Calculated properties

| Crystal | Symmetry | Theory | Atomic volume [Å³ per atom] |
|---|---|---|---|
| YGaN$_2$ | C2/m, monoclinic | SevenNet-0 (machine-learned potential) | 12.4 |